Simulation summary

compound, symmetry, system, theory, surface formation energy [J/m2]
YWN₂, "P1̄, no. 2", (1 0 0) facet, r²SCAN+rVV10, 2.04